First-principles data

r2SCAN+U predicts that monoclinic AuHfTiO5 [P21/c] has a volume of 12.5 Å³/atom.
r²SCAN predicts that ScWCu2C [P3] has a volume of 13.2 Å³/atom.
r²SCAN predicts that monoclinic YIrO4 [P21/c] has a volume of 12.1 Å³/atom.
r²SCAN gives orthorhombic Li3IrO3 [Immm] a volume of 9.8 Å³/atom.